Simulation summary

## Si(100)-(2×1), with one NH2 and one H on each dimer, and every NH2 on the same side of the row, reaction N-H* + GaMe3 → N-GaMe2* + CH4 (first ligand exchange), 1.18 nm² cell
r2SCAN+rVV10 results
remark: not checked against measurements
adsorption energy prior to reaction (negative values indicate binding): -1.03 eV
final-state energy with the by-product desorbed, referenced to the isolated reactants: -1.47 eV
energy of the adsorbed products relative to the separated reactants, prior to desorption: -1.64 eV
energy of desorption of the volatile reaction product: 0.17 eV

## low-cristobalite SiO2(101) carrying 4.9 single (Q³) SiOH groups per 100 Å², reaction O-SiH(NMe2)2* + NH2 → O-SiH(NMe2)(NMeCH2)* + NH3 (hydrogen abstraction by a radical; following O-H* + SiH(NMe2)3 → O-SiH(NMe2)2* + HNMe2; the grafted Si is bonded to one O of the surface), 1.63 nm² cell
HSE06-D3(BJ)//r2SCAN+rVV10 with a CCSD(T) cluster correction results
remark: not checked against measurements; no other adsorption site was searched
adsorption energy prior to reaction (negative values indicate binding): -0.22 eV